Calculated properties

Crystal, Symmetry, System, Functional, Remark, Result
Ru5Ir4, I4/mmm, "(100) surface, 4.0 Å film", LDA, -, density of states within about 0.2 eV of the Fermi level 1.204 states/eV per atom
Fe₄AsPO₁₁, "P1, #1", -, HSE06, not the ground state, magnetic moment 1.18 μB per atom
VTiCN, "R3m, #160", -, r2SCAN+D3(BJ), -, density of states within about 0.4 eV of the Fermi level 0.487 states/eV per atom
(110)-oriented ε-Ti₂N surface, "P4₂/mnm, #136", d_slab = 13.9 Å, PBEsol, -, density of states within about 0.2 eV of the Fermi level 0.734 states/eV per atom
ordered Cd₀.₅Zn₀.₅O, "I4̄2d, #122", "zinc-site gallium (Ga_Zn), 1 out of 8", PBEsol, -, substitution energy -1.27 eV
Zr₃Ti₄As₄, "Immm, #71", "neutral zirconium vacancy defect (Vac_Zr) (11-fold site), 33-atom supercell", PBEsol, -, density of states within about 0.4 eV of the Fermi level 0.735 states/eV per atom
Sc₇CoBr₁₂, "R3̄, #148", "bromine-site selenium (Se_Br) (site 1 of 2), 4.17% Se-doped", BEEF-vdW, -, calculated gap between filled and empty levels 0.126 eV
Y₃Ag₂Si₄, "C2/m, #12", "neutral yttrium vacancy defect (Vac_Y) (site 1 of 2), 27-atom cell, chemical potentials of the pure elements", r²SCAN, -, formation energy 3.84 eV
Ta₃Ru₄Ga, "C2/m, #12", -, r²SCAN, -, density of states within about 0.4 eV of the Fermi level 0.618 states/eV per atom
HfZrCoNi, Amm2, "(110) surface, 7.6 Å film", mBEEF, -, density of states within about 0.2 eV of the Fermi level 0.846 states/eV per atom
CuAl6, C2/m, -, PBEsol, -, volume 15.4 Å³ per atom
Ni₃CuAl₂, "Cmmm, #65", "neutral nickel vacancy defect (Vac_Ni) (next to 4 Al, 4 Cu and 4 Ni), 36-atom supercell", HISS, -, density of states within about 0.4 eV of the Fermi level 0.273 states/eV per atom
Sr₃LaTaAl₃O₁₂, "Amm2, #38", "aluminum-site tin (Sn_Al) (site 2 of 2), 1 out of 6", PBEsol, -, substitution energy 2.39 eV
Sc2IrPd3Si4, P-4m2, "neutral Si-on-Pd antisite (5-fold site), 40-atom cell, from the pure elements", r²SCAN, -, formation energy 1.80 eV
ScBN2, C2/m, -, PET-OMAD-S (machine-learned potential), -, volume 9.0 Å³ per atom
U2TlSe6, Immm, "(100) surface, 3.9 Å film", PBEsol, doubtful, magnetic moment 0.43 μB per atom
Ir₄CuAuZn₆, "C2/m, #12", -, LDA, -, calculated band gap 0.00 eV
Zr3AlC, Cmcm, -, PBEsol, -, density of states within about 0.4 eV of the Fermi level 0.710 states/eV per atom
Zn3PbSe4, Pm-3m, -, HISS, -, density of states within about 0.4 eV of the Fermi level 0.127 states/eV per atom; shear modulus (Hill average) 33.54 GPa; Young's modulus (Hill average) 86.78 GPa; Poisson's ratio (Hill average) 0.294; longitudinal speed of sound in a polycrystal 4.066 km/s; transverse speed of sound in a polycrystal 2.197 km/s
(110)-oriented TaNb₂Al surface, "P4/mmm, #123", d_slab = 4.8 Å, rev-vdW-DF2, doubtful: it includes the strain energy of another functional's geometry, surface energy 2.26 J/m²
RhNiGe, "F4̄3m, #216", -, PBEsol, -, bulk modulus 189 GPa
(112̄0)-oriented PtPd₂Ge₄ surface, "R3̄m, #166", d_slab = 9.8 Å, HSE06, doubtful: it includes the strain energy of another functional's geometry, surface energy 0.97 J/m²
AgCu₉, "P4/mmm, #123", -, PET-OMAD-S (machine-learned potential), -, volume 11.9 Å³ per atom
ordered Cd₀.₅Hg₀.₅S, -, "(100)-cut slab, approximately 10 Å thick, {110} in cubic notation, with tellurium replacing the outermost sulfur", LDA, -, electron affinity 4.42 eV